Calculated properties

RuV2Ti [Immm] / r2SCAN / plasma frequency 5.29 eV / rms Fermi velocity 5.19 ×10⁵ m/s / resistivity times mean free path 9.47 ×10⁻¹⁶ Ω m² / lowest plasma frequency 4.30 eV / highest plasma frequency 5.73 eV / resistivity times mean free path along best axis 7.70 ×10⁻¹⁶ Ω m²
PdRu3Y4 [P4/mmm] / r2SCAN / plasma frequency 5.08 eV / rms Fermi velocity 6.39 ×10⁵ m/s / resistivity times mean free path 12.9 ×10⁻¹⁶ Ω m² / lowest plasma frequency 4.75 eV / highest plasma frequency 5.67 eV / resistivity times mean free path along best axis 11.2 ×10⁻¹⁶ Ω m²
Sc2AgAl [P4/mmm] / r2SCAN / plasma frequency 3.87 eV / rms Fermi velocity 4.48 ×10⁵ m/s / resistivity times mean free path 15.4 ×10⁻¹⁶ Ω m² / lowest plasma frequency 3.70 eV / highest plasma frequency 4.20 eV / resistivity times mean free path along best axis 12.2 ×10⁻¹⁶ Ω m²
Co5Fe [P-1] / r2SCAN / plasma frequency 7.56 eV / rms Fermi velocity 5.47 ×10⁵ m/s / resistivity times mean free path 6.09 ×10⁻¹⁶ Ω m² / lowest plasma frequency 6.99 eV / highest plasma frequency 8.10 eV / resistivity times mean free path along best axis 5.02 ×10⁻¹⁶ Ω m²
Cr2ScBaO8 [P-3m1] / r2SCAN+U / plasma frequency 0.81 eV / rms Fermi velocity 0.96 ×10⁵ m/s / resistivity times mean free path 80.4 ×10⁻¹⁶ Ω m² / lowest plasma frequency 0.33 eV / highest plasma frequency 0.97 eV / resistivity times mean free path along best axis 58.3 ×10⁻¹⁶ Ω m²
WMoMn4 [F-43m] / r2SCAN / plasma frequency 2.19 eV / rms Fermi velocity 1.97 ×10⁵ m/s / resistivity times mean free path 21.7 ×10⁻¹⁶ Ω m²
PtPdNb6 [I4/mmm] / r2SCAN / plasma frequency 4.27 eV / rms Fermi velocity 3.36 ×10⁵ m/s / resistivity times mean free path 10.5 ×10⁻¹⁶ Ω m² / lowest plasma frequency 4.12 eV / highest plasma frequency 4.34 eV / resistivity times mean free path along best axis 9.88 ×10⁻¹⁶ Ω m²
LaZrGe [I4/mmm] / r2SCAN / plasma frequency 2.90 eV / rms Fermi velocity 3.69 ×10⁵ m/s / resistivity times mean free path 23.4 ×10⁻¹⁶ Ω m² / lowest plasma frequency 1.68 eV / highest plasma frequency 3.34 eV / resistivity times mean free path along best axis 17.5 ×10⁻¹⁶ Ω m²